First-principles data

rhombohedral LaAlO3 (R-3c), Fe migration by the interstitial mechanism, path: the lowest for long-range travel along one line, charge +3
functional: r2SCAN meta-GGA
remark: rough, as the host's stress is far from linear; a rival form or path lies close; the supercell may bias an open shell's anisotropy; not checked against measurements
strain derivative of the migration barrier for biaxial strain in the (001) plane (tensile positive): -222 meV/%
lowest (signed) strain coefficient of the migration energy among orientations, under uniaxial tension along [100]: -307 meV/%
highest change in migration barrier per unit tensile strain over all orientations, uniaxial stress along [100]: 132 meV/%

wurtzite beryllium monoxide (P63mc), Ag(i) migration, path: the lowest for long-range travel within one plane, charge 0
functional: HSE06 hybrid DFT
remark: a rival form or path lies close; the supercell may bias an open shell's anisotropy; not checked against measurements
strain derivative of the migration barrier for biaxial strain in the (001) plane (tensile positive): -103 meV/%
lowest (signed) strain coefficient of the migration energy among orientations, under uniaxial tension along [100]: -86 meV/%
highest change in migration barrier per unit tensile strain over all orientations, uniaxial stress along [100]: 22 meV/%